First-principles data

| Crystal | Symmetry | Case | Functional | Remark | Result |
|---|---|---|---|---|---|
| H2 on unpassivated, bare Co(0001) | - | coverage 1.19 per nm², intact | vdW-DF2 | the same calculation in r2SCAN+rVV10 missed its lab check; partly dissociated, with a bond stretched by over 18%; at best metastable, as a reacted form is lower in r2SCAN+rVV10 | adsorption energy (negative if bound) 0.06 eV |
| alpha-quartz SiO2 | P3221 | interstitial Cu, net spin 1 μB at charge +2 and 0 μB at charge +1, in a metastable form at charge +1 | HISS | such values missed their lab check | vertical emission energy if radiative (electron capture at charge +2) 5.61 eV; vertical photoionization energy (electron release from charge +1) 8.32 eV; vertical emission energy if radiative (hole capture at charge +1) 0.65 eV; vertical photoionization energy (hole release from charge +2) 3.36 eV |
| bimolecular gas-phase abstraction step SiCl3 + AlCl3 → SiCl4 + AlCl2 | - | - | CCSD(T)//ωB97X-D3(BJ) | - | reaction enthalpy at 298 K 27.1 kJ/mol |
| the gas-phase dissociative ionization e⁻ + SiMe2Br2 → SiMeBr2⁺ + CH3 + 2 e⁻ | - | - | B2GP-PLYP-D3(BJ)//ωB97X-D3(BJ) | not checked against measurements | thermochemical threshold energy at 0 K 10.91 eV |
| reaction SiN(CH3)2* → N(CH3)2* + Si* on Ru/Si-terminated CsCl-type RuSi(110) | - | - | optB88-vdW//rev-vdW-DF2 | the same calculation in rev-vdW-DF2 missed its lab check | activation barrier from the adsorbed reactant 1.10 eV |
| clean silicon (001) surface with a 2×1 reconstruction | - | reaction SiH2(g) → SiH2* (addition to dangling bonds; the Si atom bridges the two sites) at neighbouring atoms of two dimers in one row (bare Si and bare Si), 2.36 nm² cell | r2SCAN+rVV10 | this method missed its lab check on barriers; a lower path may exist; a state with two lone dangling bonds may have a lower, spin-polarized form; a structure isn't fully relaxed | transition-state energy (relative to the separated reactants) -2.57 eV |
| single missing O atom in a stack of monoclinic HfO2(010) between two TiN(001) electrodes with 7.5 further O atoms per nm² | - | 1.6 Å from the electrode's outer plane at interface 1, at a site bonded to 1 Hf + 1 Ti, 9.4×10¹³ per cm² | r2SCAN | one site in one model; only metastable here; only its sign was checked against measurements | shift of the electron barrier (positive if the effective work function rises) -0.21 eV |
| Zr(MeCp)2Me(OMe) adsorbed on hydroxylated α-Al2O3(0001), with 15.3 bridging OH per nm² | - | coverage 0.73 per nm², intact | r2SCAN+rVV10 | - | net Bader charge on the adsorbate 0.01 e; vacuum level shift on adsorption 0.13 eV |
| Si3N4 on Si(001) | - | N atom (bonded to 1 H at 1.02 Å and 2 Si at 1.75 to 1.76 Å; 0.5 Å into the Si from the interface) in a stack | HSE06 ΔSCF | atoms' shifts narrowly missed their lab check; one small model of the interface; includes this model's interface dipole | core-level N 1s binding-energy shift (relative to the mean line inside the amorphous Si3N4) 0.04 eV |
| gas-phase reaction InMe(NH2)2 → In(NH2)2 + Me | - | - | PBE0-D3(BJ) | - | In-C distance to the leaving ligand in the reactant 2.139 Å; total Wiberg-Mayer bond order to the leaving ligand 0.87; relaxed force constant of the bond that breaks 200 N/m; Bader charge on the leaving ligand in the reactant -0.35 e; electronic dissociation energy to unrelaxed fragments 310 kJ/mol |
| bare Ir(111) surface | - | C atom (in C14H17Ru; bonded to 3 C and Ru; one of 2 alike) of the adsorbed product of the step Ru(EtCp)2 → C14H17Ru* + H* (Ru(EtCp)2 dissociates at a C-H bond of an ethyl's CH3), coverage 0.98 per nm² | PBEsol ΔSCF on r2SCAN+rVV10 geometries | its lab check passed, but had no case like this; the product may have lower forms | core-level C 1s binding energy (from the Fermi level, calibrated to one measured line) 284.60 eV |
| OH-terminated amorphous HfO2 (6.7 OH nm⁻²) | - | reaction O-H* + Hf(NEtMe)4 → O-Hf(NEtMe)3* + HNEtMe (Hf(NEtMe)4 = tetrakis(ethylmethylamido)hafnium) at a full inhibitor layer of bis(dimethylamino)dimethylsilane (bound by SiMe2(NMe2)2 + H* → SiC4H12N* + C2H7N; 1.7 per nm²), 1.19 nm² cell, gas at 10 Pa | transition-state theory on r2SCAN+rVV10 | not checked against measurements; a surface atom is drawn up, over an unknown barrier; an unconfirmed saddle; one patch of a glass that a learned potential made; with estimated vibrations | Arrhenius activation energy of the reaction from the adsorbed state (250 °C) 1.74 eV; log10 of the prefactor of the reaction from the adsorbed state in s⁻¹ (250 °C) 11.0; log10 of the rate constant of the reaction from the adsorbed state in s⁻¹ (250 °C) -5.8; log10 of the reverse rate constant in s⁻¹ (250 °C) 3.1; log10 of the reaction probability per collision (250 °C) -17.4 |
| freestanding (001)-oriented rutile GeO2 (P42/mnm) film 7 cation layers thick | - | bare | HSE06 on r2SCAN+rVV10 geometries | not checked against measurements; the k-mesh can miss a band edge | ionisation energy (mean of both faces) 8.09 eV; electron affinity (mean of both faces) 5.53 eV; calculated band gap (counting any surface states) 2.56 eV |
| nickel monosilicide (NiSi) | Pnma | unsupported (010) film with a thickness of 0.67 nm, made, 4 atomic layers, with 3.5 F atoms/nm² adsorbed in an ordered layer on the top face | r2SCAN | - | density of states at the Fermi level (per atom of the conductor) 0.360 states/(eV atom) |
| (CN)_Te in free-standing monolayer 2H-MoTe2 | - | - | HSE06 | the spin is unsure; may be a broken-symmetry spin state; such sites, shapes and spins missed their lab check | net spin moment (charge -1) 0.0 μB |
| amorphous Si3N4 with 4.3 NH2 and 4.3 NH per 100 Å² of surface | - | reaction N-H* + Hf(OtBu)4 → N-Hf(OtBu)3* + tBuOH (Hf(OtBu)4 = tetrakis(tert-butoxo)hafnium), 2.33 nm² cell | ωB97M-V//r2SCAN+rVV10 | r2SCAN+rVV10 missed its lab check on barriers; its edge-sharing tetrahedra may be unusually reactive; one patch of a glass that a learned potential made; the slab has a lower form | activation barrier (from the adsorbed state) 0.63 eV; transition-state energy (relative to the separated reactants) -1.07 eV |
| the reaction SiHCH3* → CH3* + SiH* on W(110) | - | - | r2SCAN+rVV10//rev-vdW-DF2 | the same calculation in rev-vdW-DF2 missed its lab check | activation barrier from the adsorbed reactant 1.17 eV |
| reaction Ti(N(CH3)2)2Cp(NH)* → Ti(HN(CH3)2)(N(CH3)2)CpN* on N/Ti-terminated TiN(100) | - | - | RPBE//rev-vdW-DF2 | this method puts whole depositions too far uphill | reaction energy (each species adsorbed separately) 0.32 eV |
| third intermediate in the aqueous cleavage of the Si-N bond of Si(NH2)2F-NHSiH3 (a cluster model of silicon nitride) by HF2⁻ | - | 4 further explicit waters, etchant at 1 mol/L, associative path; at this point: adduct | B3LYP-D4/C-PCM | - | Si-N distance (bond to the leaving group) 1.845 Å |
| Al(Me-amd)(C2H5)2 adsorbed on Al/Ni-terminated NiAl(110) | - | Me-amd: N,N'-dimethylacetamidinate | r2SCAN+rVV10//rev-vdW-DF2 | the same calculation in rev-vdW-DF2 missed its lab check | adsorption energy (negative if bound) -1.64 eV; formation energy (against Al(s), CH4(g), NH3(g) and H2(g)) 5.37 eV |
| tetragonal (P42/nmc) HfO2 with Sc on 18.8% of the cation sites and compensating vacancies on 4.69% of the O sites | - | stress-free, one quasi-random Hf26Sc6O61 cell | r2SCAN+rVV10 | the tetragonal cell is distorted, and is tetragonal only on average; nearer to cubic than to tetragonal | effective coordination number of Sc 6.4; mean bond length of Sc 2.156 Å; effective coordination number of Hf 6.8; mean bond length of Hf 2.133 Å; effective coordination number of O 3.6; mean bond length of O 2.140 Å |
| sublimation of ZrCl4 | - | chain structure, space group P2/c, 2 formula units per primitive cell | rev-vdW-DF2 | this method missed its lab check on differences between like compounds; this functional's sublimation energies depend on the pseudopotentials | static sublimation energy (no vibrations) 101.0 kJ/mol; sublimation enthalpy at 298 K 96.3 kJ/mol |
| SiGe:C (F-43m, [C] = 1.5×10²¹ cm⁻³, 6.25% of the Si sublattice) | - | ordered alloy, periodic array of neutral dopants, at the undoped r2SCAN lattice, no spin-orbit coupling | HSE06 on r2SCAN geometries | not checked against measurements; other states lie between the host-like edges | calculated gap between the doped cell's filled and empty bands (at the sampled k-points) 0.836 eV |
| pristine Ru(0001) | - | reaction [C6H13S]* + HfCp(NMe2)3 → NMe2* + [C6H13S]Hf(C5H5)(NMe2)2 (HfCp(NMe2)3 = (cyclopentadienyl)tris(dimethylamido)hafnium) at a full inhibitor layer of hexanethiol (bound by HexSH → C6H13S* + ½ H2; 5.7 per nm²), 1.57 nm² cell, gas at 10 Pa | transition-state theory on r2SCAN+rVV10 | not checked against measurements; from a constrained structure, not a true saddle; the final products' energy is unknown; with estimated vibrations | log10 of the net rate per site in s⁻¹, ignoring competing reactions (150 °C) -109.5; log10 of the net rate per site in s⁻¹, ignoring competing reactions (250 °C) -89.9; log10 of the net rate per site in s⁻¹, ignoring competing reactions (350 °C) -76.6 |
| 4H-carborundum | - | boron-on-silicon substitution adjacent to a carbon vacancy (B_Si–V_C), on the hexagonal site of C and the quasi-cubic site of Si, net spin 1 μB at charge 0 and 0 μB at charge -1 | DD-r2SCAN | such values missed their lab check | vertical emission energy if radiative (electron capture at charge 0) 0.21 eV; vertical photoionization energy (electron release from charge -1) 1.16 eV; vertical emission energy if radiative (hole capture at charge -1) 2.34 eV; vertical photoionization energy (hole release from charge 0) 3.29 eV |
| gas-phase ligand-exchange reaction Hf(CH3O)4 + Si2H6 → HfH(CH3O)3 + CH3OSiH2SiH3 | - | - | PW6B95-D3(BJ)//ωB97X-D3(BJ) | not checked against measurements; the saddle lies below the separated products | activation enthalpy at 298 K (from separated reactants, singlet path) 29.3 kJ/mol |
| substitutional Sn at the Ir site 0.6 Å below the Si-terminated IrSi(011) surface | - | axes b < a < c, Sn relaxes off the site | r2SCAN+rVV10 on rescaled rev-vdW-DF2 geometries | the same calculation in rev-vdW-DF2 missed its lab check on pure metals; metastable, as the impurity lies lower away from the site; reference state: a whole plane shifted sideways, so it may depend on the slab's size; reference state: metastable, as a structure with a displaced host atom lies lower | segregation energy (from the like site 3.5 Å deep, negative if this site is favored) -1.72 eV |
| atomic F adsorbed on Mo/Si-terminated tetragonal MoSi2(110) | - | - | detailed balance with unit sticking on r2SCAN+rVV10//rev-vdW-DF2 | the same calculation in rev-vdW-DF2 missed its lab check on binding energies | log10 of the desorption rate constant in s⁻¹ (200 °C) -35.9; log10 of the desorption rate constant in s⁻¹ (300 °C) -27.1; log10 of the desorption rate constant in s⁻¹ (400 °C) -21.0 |
| H_i near the a-HfO2/a-InGaZnO4 interface | - | 1.9 Å into the amorphous InGaZnO4 from interface 1, bonded to 1 O at charge +1, bonded to 1 O at charge -1, Fermi level at the VBM of amorphous InGaZnO4, against H2 molecules | r2SCAN | one site in one model; the H stays a proton, with its electrons on the stack's own atoms; not checked against measurements | formation energy (charge -1) 2.65 eV |
| gas-phase DEA channel Fe(C6H6) + e⁻ → Fe⁻ + C6H6 | - | - | B2GP-PLYP-D3(BJ)//ωB97X-D3(BJ) | not checked against measurements | thermochemical threshold energy at 0 K 0.11 eV |
| Y3SnC | Pm-3m | r2SCAN structure | LAK | - | product ρλ of resistivity and mean free path (constant mean free path) 22.8 ×10⁻¹⁶ Ω m² |
| reduced-density amorphous InGaZnO4 (ρ = 4.75 g cm⁻³) | - | O atom (bonded to 2 In and 1 Zn; to 2 In, 1 Ga and 1 Zn without the defect; 3.28 Å from the defect) at interstitial H (charge +1; as a hydroxyl; nearest metals In at 2.6 Å, In at 2.6 Å, Zn at 2.8 Å, In at 2.8 Å and Zn at 3.0 Å) | LAK on r2SCAN geometries | such values missed their lab check; a learned potential made the glass | quadrupole coupling C_Q of ¹⁷O 3.97 MHz |